We ran WC on FeAlSn [I4mm] and found that its magnetic moment per atom is 0.33 μB per atom.
When orthorhombic WTeO₆ [Cmmm] (-0.8% equibiaxial strain in (100)) is calculated with r2SCAN meta-GGA, the V/N is 14.4 Å3/atom.
When La4SnSe3 [I4/mmm] (-0.75% uniaxial strain along [110]) is calculated with r2SCAN meta-GGA, the N(E) within ~0.2 eV of EF is 0.426 states/eV per atom, the energy difference ΔE with respect to the unstrained lattice is 0.425 meV atom⁻¹ and the applied uniaxial stress (σ > 0 for tension) is -0.564 GPa.
We ran PET-OMat-S (machine-learned potential) on tetragonal Sc₂CS [P4̄m2] (remark: without LO-TO splitting) and found that its maximum zone-center phonon frequency (no LO-TO splitting) is 558 cm^-1.